Calculated properties

## CrGeO4 (I41md)
HSE06 results
calculated least direct gap: 1.11 eV

## Bi4Ge3O12 (I-43d)
HSE06, on the structure from r2SCANh, of the electrons alone, at long wavelengths results
refractive index in HSE06: 1.989
birefringence in HSE06: 0.000
experiment: refractive index 2.15 (298 K)

## columbite calcium metaniobate
HSE06 results
net magnetic moment: 0.00 μB/atom

## ZnSiAsP (I212121)
Boltzmann equation in r2SCAN results
share of the lattice thermal conductivity that is tunnelling between modes at 300 K by the Boltzmann equation in r2SCAN: 0.41 %
ratio of the best direction's lattice thermal conductivity to the worst's at 300 K by the Boltzmann equation in r2SCAN: 1.08
lattice thermal conductivity in its worst direction at 300 K by the Boltzmann equation in r2SCAN: 19.06 W/(m K)
mean width of the phonons, as a share of their frequency, in r2SCAN at 300 K: 0.7 %
mean lattice thermal conductivity in r2SCAN at 300 K: 19.93 W/(m K)

## pyrite-type GeN₂
r2SCAN results
lattice thermal conductivity along a at 300 K by the Boltzmann equation in r2SCAN: 77.24 W/(m K)
lattice thermal conductivity along b at 300 K by the Boltzmann equation in r2SCAN: 77.24 W/(m K)
lattice thermal conductivity along c at 300 K by the Boltzmann equation in r2SCAN: 77.24 W/(m K)
free path beyond which half of the heat is carried at 300 K by the Boltzmann equation in r2SCAN: 396.4 nm
mean lattice thermal conductivity with one isotope of each element at 300 K by the Boltzmann equation in r2SCAN: 85.59 W/(m K)
share of the heat-carrying phonons' scattering that is by four-phonon collisions at 300 K by the Boltzmann equation in r2SCAN: 1.7 %

## ZnMgS₂ (P4̄m2)
HSEsol results
calculated least direct gap: 3.72 eV
density: 3.07 g/cm³
energy above competing phases: 45 meV/atom

## MoSr₄O₆ (R3̄c)
r2SCAN results
net magnetic moment: 0.00 μB/atom

## CdHg₃Te₄ (P4̄3m), temperature: 300
Boltzmann equation in the hybrid HSE06 results
remark: k-mesh untested
mean lattice thermal conductivity at 300 K by the Boltzmann equation in HSE06: 1.11 W/(m K)
lattice thermal conductivity in its worst direction at 300 K by the Boltzmann equation in HSE06: 1.11 W/(m K)
ratio of the best direction's lattice thermal conductivity to the worst's at 300 K by the Boltzmann equation in HSE06: 1.00

## Mo₂MgO₄ (Fd3̄m)
Boltzmann equation in r2SCAN+U results
share of the lattice thermal conductivity that is tunnelling between modes at 300 K by the Boltzmann equation in r2SCAN+U: 1.62 %
mean width of the phonons, as a share of their frequency, at 300 K by the Boltzmann equation in r2SCAN+U: 0.50 %

## Be₂Si₂As₃P (C2)
HSE06 results
calculated least direct gap: 1.67 eV

## lithium scandate (I4₁/amd)
r2SCAN results
volume: 10.1 Å³/atom

## BaO₃ (P4̄2₁m), carriers: electrons
a thermal average over PBEsol's bands (fitted to HSE06's) results
electrons' conductivity mass on HSE06's bands: 0.905 mₑ